Computed values

We ran r2SCAN on HSE06 geometries on a substitutional silicon impurity at the gallium site next to the gallium vacancy in wurtzite gallium nitride in P63mc, No. 186 (charge -1, spin 1/2, about C1 symmetry, nucleus: Ga with 4 N at 1.92 to 1.95 Å, 1.93 Å from the atom with the most spin) (remark: the isotropic part lacks core polarization; in a test radical the isotropic part was over 25% off the all-electron value) and found that its A_iso(⁶⁹Ga) is -97.4 MHz and its anisotropic part (A∥ − a_iso)/2 of the ⁶⁹Ga hyperfine interaction is 3.15 MHz.